Calculated properties

When Rh3Cu2Sb(11-21) surface (P-62m, no. 189) is calculated with r2SCAN+rVV10, the surface energy per unit area is 2.02 J/m².
When Sc5Se3 (Pnma, no. 62) is calculated with r2SCAN+rVV10, the total magnetic moment per atom is 0.00 μB per atom.
We ran a fit to the RPA's screening (on r2SCAN's bands) on α-AgVO3 (C2/c, no. 15) and found that its screening parameter μ is 1.32 Å⁻¹.
When Sc2InSe4 (Cmcm, no. 63) is calculated with r2SCAN+rVV10, the E_form is -1.50 eV atom⁻¹.